DFT results

Crystal, Symmetry, System, Functional, Remark, Magnetic moment [μB per atom], measured
hexagonal Fe5 Si1, "P6̄2m, No. 189", -, r²SCAN, -, 2.1, -
hexagonal Co5 Rh1, "P6̄2m, No. 189", -, r²SCAN+rVV10, -, 1.6, -
rhombohedral Co1 Ge1 In2 O6, "R3, No. 146", -, rMS-RPBEl, -, 0.3, -
rhombohedral Cr1 Te6 Ti3, "R3̄, No. 148", -, GGA-PBEsol, -, 0.3, -
trigonal Cr₅S₆, -, -, r²SCAN, not the ground state, 1.6, "saturation moment per atom = 0.05 μB (ordered NiAs type, maximum value, in ferrimagnetic state above 158 K)"
Mn3Si, Pm-3n, -, GGA-PBEsol, -, 0.4, -
orthorhombic Al5 Ge1 Mn6, "Cmmm, No. 65", -, SOGGA, -, 0.8, -
cubic Cr1 Cu1 Pt6, "Fm3̄m, No. 225", -, GGA-PBEsol, doubtful, 0.3, -
monoclinic Cl1 O3 Rb1 Re1, "P2₁/m, No. 11", -, LDA, -, 0.0, -
cubic Br6 Cr1 Cs2, "Fm3̄m, No. 225", +1% [110] uniaxial strain, optB88-vdW, -, 0.3, -
tetragonal As1 Co1 Rh2, "I4/mmm, No. 139", -, HSE, -, 0.7, -
orthorhombic Ag3 F7 Fe1, "Cmmm, No. 65", -, AM05, -, 0.4, -
Pb2CuWO6, C2/m, -, GGA-PBEsol, -, 0.1, -
half-Heusler ErNiBi, -, -, PBEsol+U+SOC, -, 1.0, -
triclinic MnC₁₈N₅H₁₆O₄, "P1̄, No. 2", "+4.5% strain along the [001] axis, no transverse cell relaxation", rVV10, -, 0.1, -
tetragonal Ag1 Au1 Er1, "I4mm, No. 107", -, r²SCAN, -, 1.0, -